Simulation summary

compound	system	method	result
a 3-atom Sn cluster on bare α-Al2O3(0001)	lowest flat-lying form	r2SCAN+rVV10	minimum Sn-Sn interatomic distance in the cluster 3.09 Å; shortest distance to a surface O atom 2.30 Å; total Bader charge of the cluster 0.39 e; net spin magnetisation of the cluster by Hirshfeld partitioning 0.0 μ_B; E$_{adh}$ (vs. isolated cluster at its as-adsorbed geometry, positive if bound) 3.43 eV
5-atom Sn cluster on the bare, p(2×2)-reconstructed Si(100) surface with buckled dimers	most stable three-dimensional or standing geometry	r2SCAN+rVV10	minimum Sn-Sn interatomic distance in the cluster 2.86 Å; shortest distance to a surface Si atom 2.64 Å; total Bader charge of the cluster 0.68 e; net spin magnetisation of the cluster by Hirshfeld partitioning 0.0 μ_B; E$_{adh}$ (vs. isolated cluster at its as-adsorbed geometry, positive if bound) 7.27 eV